Computed values

Task: estimate the PBEsol ΔSCF on r2SCAN+rVV10 geometries result for an S atom (bonded to H and C, and to Ir of the surface) of intact adsorbed MeSH on (2×2) phase of fcc-site O on Ir(111) at 1/4 ML coverage (adsorption density 0.98 nm⁻²) (remark: not checked against measurements).
Answer: core-level S 2p3/2 binding-energy shift (relative to S bonded to H and C in gaseous MeSH, after adding the adsorbate-free surface's work function) -0.16 eV

Q: What does r2SCAN+rVV10 give for S substituting for Si at the coincidence interface of tetragonal MoSi2(110) with two sheets of graphene (one solute in every 0.71 nm², 4:13 surface cells coincident, 13.9° twist, graphene lattice strained by 2.1% and 1.8%) (remark: not checked against measurements; an idealized interface, with no sites tried inside the graphene)?
A: The substitutional-solute segregation energy to the MoSi₂ fracture surface from bulk MoSi₂ (negative for favorable segregation) is -2.71 eV.

Q: What does LAK on r2SCAN geometries give for an O atom (neighbours Ga at 1.80 Å (which has 3 O), Ga at 1.91 Å (5 O), Zn at 1.95 Å (5 O); 2.93 Å from the defect) at an O vacancy holding one H (charge 0; as H on metal; the missing O was bonded to 3 Ga; nearest metals Ga at 1.9 Å, Ga at 1.9 Å, Ga at 2.0 Å, Ga at 3.6 Å and Zn at 3.7 Å) in amorphous Ga-Zn oxide (Ga:Zn = 5:1) (remark: not checked against measurements; a learned potential made the glass; this form is never the stable one in HSE06)?
A: The oxygen-17 isotropic hyperfine coupling (HFC) is -49.5 MHz, the principal ¹⁷O HFCC (smallest in magnitude) is -39.1 MHz, the ¹⁷O hyperfine coupling Ayy (intermediate-magnitude principal value) is -39.4 MHz and the principal ¹⁷O hyperfine coupling constant of largest magnitude is -70.0 MHz.

Q: What does ωB97X-D3(BJ) give for ZrF₄ + HI → ZrF₃I + HF (gas-phase protonolysis)?
A: The Zr–F bond distance (reacting bond, first reactant) is 1.90 Å, the first-reactant Mayer bond order for the Zr–F bond that undergoes reaction is 0.92, the Zr Hirshfeld charge (first reactant) is 1.06 e, the reacting H-I bond distance in reactant 2 is 1.61 Å and the BO_Mayer(H–I) of the reacting bond in reactant 2 is 0.99.

Task: estimate the LDA on r2SCAN+rVV10 geometries result for substitutional Te_Hf defect at the (010) 180° domain wall of Pca2_1 Hf₀.₅Zr₀.₅O₂ (X2^- mode changes sign across the DW, polar layers unshifted (locally Pbca), [001] layered cation ordering, q = 0, site (0, 0, 0) in the nonpolar reference cell, 1 defect/53 Å² of DW) (remark: not checked against measurements).
Answer: defect binding energy at the domain wall, where positive values favour binding 0.022 eV and magnitude of the defect energy difference between the two domains 0.000 eV

Q: What does ωB97X-D3(BJ) give for the transition state for the gas-phase ligand-exchange reaction TaF₅ + BCl₃ → TaClF₄ + BCl₂F (step 2 of the 2-step singlet mechanism)?
A: The imaginary frequency magnitude is 105 cm⁻¹ and the overall charge on the first reactant's atoms by Hirshfeld (stockholder) partitioning is 0.05 e.

Task: estimate the rev-vdW-DF2 result for Mo/Mo₅Si₃(110) adlayer system with atomic Mo on the Si termination (slab area 1.01 × 10⁻¹⁴ cm² per cell) (remark: not checked against measurements; at best metastable in rev-vdW-DF2; lies above a mixture of thinner and denser layers in rev-vdW-DF2).
Answer: average formation energy per adsorbate with respect to solid Mo, 15.9 adsorbates/nm² 0.69 eV

Q: What does LAK + Boltzmann transport with a constant mean free path give for BaPt2Ga2 (P21/c) (r2SCAN structure, axes b < c < a) (remark: the same calculation in r2SCAN missed its lab check; so anisotropic that a polycrystal's value can lie far from the mean)?
A: The apparent Hall density at T = 295 K based on the magnitude of the average RH is 1.09 ×10²² cm⁻³ and the Hall mobility at 295 K normalized to a 1 nm mean free path is 1.77 cm² V⁻¹ s⁻¹.

Task: estimate the HSE06-D3(BJ)//r2SCAN+rVV10 result for the reaction P (second layer) + Ge (top layer) → P (top layer) + Ge (second layer) (direct exchange between the top two layers; the two bonded atoms swap places directly, with no adatom or vacancy to help) on clean germanium (001) surface with a 2×1 reconstruction (slab model with a 2.56 nm² lateral cell) (remark: not checked against measurements; its electronic state is in doubt).
Answer: energy of reaction -0.21 eV and reaction energy to the product, at the best site found -0.29 eV

Q: What does ωB97X-D3(BJ) give for gaseous RhH(acac)(OH)(CO) (acac: acetylacetonate)?
A: The dipole moment is 4.74 D.

Task: estimate the LAK on r2SCAN geometries result for an In atom (neighbours O at 2.07, 2.10, 2.14, 2.16 and 2.24 Å; nearest metal In at 3.28 Å; 3.49 Å from the defect) at an O vacancy (charge +1; the missing O was bonded to 2 In, 1 Ga and 1 Zn; nearest metals Zn at 1.9 Å, In at 2.2 Å, Ga at 2.4 Å, In at 2.6 Å and Zn at 3.1 Å) in In-Ga-Zn oxide (amorphous, 2:1:2 metal atomic ratio) (remark: not checked against measurements; a learned potential made the glass; it may ionize in a larger cell; the isotropic part lacks core polarization; this form is never the stable one in HSE06).
Answer: isotropic part of the ¹¹⁵In hyperfine tensor 93.0 MHz, A_min(¹¹⁵In) (hyperfine principal value of smallest magnitude) 91.0 MHz, intermediate-magnitude principal value of the ¹¹⁵In hyperfine tensor 92.0 MHz and largest-magnitude eigenvalue of the In-115 hyperfine matrix 94.0 MHz

Task: estimate the r2SCAN ΔSCF on r2SCAN+rVV10 geometries result for a surface N atom (bonded to 2 H and Al, and to Al of the adsorbate; accepting an H bond from N, donating 2 H bonds to N; 0.1 Å above the adsorbate-free surface's top heavy atom) beside intact adsorbed AlMe2Cl on NH₂/NH₃-terminated AlN(0001) (3:1, one adsorbate on each top Al atom) (adsorption density 1.00 nm⁻²) (remark: its lab check passed, but had no case like this; the slab has an unscreened polarization field; the slab's own field lowers the top's lines by roughly 0.55 eV against the substrate's).
Answer: N 1s binding energy (referenced to the vacuum level of the adsorbate-free surface, calibrated to one measured line) 402.06 eV, N 1s BE shift from the substrate signal 1.36 eV and initial-state N 1s chemical shift referenced to the substrate signal 0.70 eV

Q: What does r2SCAN+rVV10 give for H2Se adsorbed on bare NiAl(110) (coverage 1.08 per nm², intact) (remark: at best metastable, as a reacted form is lower in r2SCAN+rVV10)?
A: The min. d(Se–Ni), adsorbate Se to surface Ni is 2.40 Å and the largest change in d(Se–H) from the free to the adsorbed molecule is 0.018 Å.

Q: What does optB86b-vdW give for single-layer WS₂ stacked on polar single-layer CuInP₂Se₆ (2×2 on 1×1 supercell, polar layer strained to match, polarization pointing away from WS₂, which sits on the Cu-free side) (remark: not checked against measurements)?
A: The energy of the WS₂ valence-band top with respect to the polar layer's valence-band top is -0.136 eV, the valence-band maximum (VBM) energy of WS₂ aligned to the vacuum beneath the polar layer is -5.523 eV, the conduction-band offset (CBO) of WS₂ with respect to the polar layer is 0.724 eV and the WS₂ conduction band edge position versus the vacuum level outside the polar layer's bottom surface is -3.627 eV.

Q: What does DD-PBE0 on r2SCAN geometries give for indium interstitial in amorphous Ta₂O₅ (total charge +3, EF halfway between the band edges, sample mean over cells with the metal at each cell's lowest-energy site) (remark: not checked against measurements; a learned potential made the glass)?
A: The incorporation energy relative to an isolated In atom is -4.10 eV.

Task: estimate the harmonic transition-state theory on r2SCAN+rVV10//rev-vdW-DF2 result for the dissociation of adsorbed SiI₂N(CH₃)₂ into adsorbed N(CH₃)₂ and SiI₂ on the Si-terminated C54 TiSi₂(111) surface (remark: the same calculation in rev-vdW-DF2 missed its lab check on barriers).
Answer: 200 °C forward rate constant, log10(k/s⁻¹) 7.1, 300 °C forward rate constant, log10(k/s⁻¹) 8.3, 400 °C forward rate constant, log10(k/s⁻¹) 9.1 and log10 of the reverse reaction rate per site in s⁻¹ at unit coverages and 300 °C 9.6